{"compound": "clean (111) surface of Cu2O", "system": "surface Cu atom (bonded to O, and to Cl of the adsorbate; 0.6 Å below the adsorbate-free surface's top heavy atom) beside reacted HCl (split into Cl (on Cu) and H (on O)), coverage 0.81 per nm²", "method": "r2SCAN+rVV10", "remark": "another termination may be more stable; the surface is metastable, as it has a lower form; includes a rearrangement of the slab; other products may be lower", "internuclear distance of the copper-oxygen bond [Å]": 1.85, "Cu–Cl bond length to the adsorbate [Å]": 2.10}